Computed values

With GGA-PBEsol, we obtain for In₂Pt₂CdMg (P4̄m2, no. 115) (+1% biaxial strain in the (001) plane) a lowest ω_opt(Γ) (< 0 if imaginary) of 70.88 cm⁻¹.
With PET-OMat-S (machine-learned potential), we obtain for Ni2Cu2Al (I4/mmm) a lowest ω_opt(Γ) (< 0 if imaginary) of 153.4 cm⁻¹.